Computed values

ωB97M-V//r²SCAN+rVV10 predicts that AlMe3 adsorbed on bare amorphous Al2O3 (molecularly adsorbed at 0.90 per nm²) (remark: not checked against measurements; one small patch, and a learned potential made the glass; counts from the monomer, though the vapour can be largely dimers; at best metastable, as a reacted form is lower in r2SCAN+rVV10) has an E$_{ads}$ (negative for stable adsorption) of -2.54 eV. PBEsol ΔSCF on HSE06 geometries predicts that the mean line of the regular Hf atoms inside the amorphous HfO2 in a stack of HfO$_{2}$ on In$_{2}$O$_{3}$ (both amorphous) (remark: one small model of the interface) has a ΔE$_{B}$(Hf 4f) relative to HfF$_{4}$(g) (solid from E$_{VBM}$ of a-In$_{2}$O$_{3}$, gas from E$_{vac}$) of -10.35 eV. ωB97M-V/SMD//B3LYP-D4 with 12 explicit outer waters predicts that the dissociation of C$_{6}$H$_{5}$O$_{2}$⁻ into H⁺ and C$_{6}$H$_{4}$O$_{2}$²⁻ in water (ligand, in any protonation state: catecholate) (remark: the method's mean absolute error on like measurements is 1.1 log units) has an acid dissociation exponent at 25 °C of 13.3 and a ΔG°_rxn(25 °C) of 75.7 kJ mol⁻¹. r²SCAN+rVV10 predicts that BCl$_{3}$/(2×2)-O/Ir(111) with a quarter monolayer of fcc-site O (molecularly adsorbed at 0.98 per nm²) (remark: partly dissociated, with a bond stretched by over 18%; a bond of the surface opens) has a shortest Cl_ads–Ir_surf bond distance of 2.38 Å, a shortest B_ads–O_surf bond distance of 1.33 Å and a largest adsorption-induced change in B-Cl bond length of 0.372 Å. LAK on r²SCAN geometries gives an In atom (bonded to 5 O; 2.57 Å from the defect) at interstitial H (charge +1; as a hydroxyl; nearest metals Zn at 2.3 Å, Zn at 2.4 Å, In at 2.6 Å, In at 2.6 Å and In at 2.8 Å) in amorphous In-Ga-Zn oxide (In:Ga:Zn = 3:1:2) (remark: such values missed their lab check, which had only other elements; a learned potential made the glass) a C_Q(¹¹⁵In) of -246 MHz. transition-state theory on r²SCAN+rVV10 gives the reaction SiMe2(tBu)(NMe2) → C8H20NSi* + H* (by C-H scission; SiMe2(tBu)(NMe2) = (tert-butyl)(dimethylamino)dimethylsilane) on clean Cu(111) surface (in-plane cell area 0.88 nm², pressure of the gas 10 Pa) (remark: this method missed its lab check on sticking probabilities) an Arrhenius activation energy of the surface reaction starting from the adsorbed state at 250 °C of 0.81 eV, a log10 A (s⁻¹), reaction from the adsorbed state, 250 °C of 11.7, a base-10 logarithm of the unimolecular rate constant from the adsorbed state in s⁻¹ at 250 °C of 3.9, a log10 of the reverse rate constant in s⁻¹ at 250 °C of 10.4 and a log10 of the reactive sticking coefficient at 250 °C of -5.3. r²SCAN+rVV10 gives tetrakis(dimethylamido)hafnium adsorbed on a full inhibitor layer of 3-hexyne (bound by hexyne → C6H9* + ½ H2; 3.2 per nm²), less one molecule per cell, on bare Ru(0001) (1.57 nm² cell) (remark: not checked against measurements; a better pose may have been missed) an E$_{ads}$ of the molecule (negative = bound) of -0.70 eV. r²SCAN-D4//PBE0-D3(BJ) predicts that the gas-phase reaction Mo(NMe2)6 + NH3 → Mo(NH2)(NMe2)5 + HNMe2 (remark: not checked against measurements) has a 298 K reaction enthalpy of 18.5 kJ mol⁻¹. HSE06 on r²SCAN geometries predicts that a Ga atom (bonded to 4 O; 3.57 Å from the defect) at an O vacancy holding one H (charge -1; as H on metal; the missing O was bonded to 2 In, 1 Ga and 1 Zn; nearest metals Ga at 1.7 Å, Zn at 2.6 Å, In at 2.6 Å, In at 3.0 Å and Zn at 3.4 Å) in amorphous InGaZnO4 of low density (4.75 g/cm³) (remark: such values missed their lab check; a learned potential made the glass; it may ionize in a larger cell; metals trap two of the electrons, and in HSE06 such forms are almost never as stable as charge +1; includes a lasting rearrangement of the glass) has a C_Q(⁷¹Ga) of 20.0 MHz. optB88-vdW//rev-vdW-DF2 predicts that the reaction Mo((CH3)3CN)(N(CH3)2)2* → Mo((CH3)3CN)(N(CH3)2)* + N(CH3)2* on Mo(111) (remark: this method puts whole depositions too far uphill) has a reaction energy E$_{rxn}$, non-interacting separate adsorbates of -0.56 eV. RPBE//rev-vdW-DF2 predicts that SiH2N(C(CH3)(NCH3))(CH3) adsorbed on Ni/Si-terminated NiSi(111) (remark: the same calculation in rev-vdW-DF2 missed its lab check) has a ΔE$_{f}$ [CH$_{4}$(g)/NH$_{3}$(g)/SiH$_{4}$(g)/H$_{2}$(g) reference] of 4.55 eV. DD-r²SCAN predicts that the H–F complex (H$_{i}$–F$_{O}$) in rhombohedral lanthanum aluminium oxide [R$\bar{3}$c] (lowest-energy structure taken separately for each charge) (remark: the pair may not be bound; not checked against measurements) has an E(+2/0) - E$_{VBM}$ of 4.35 eV.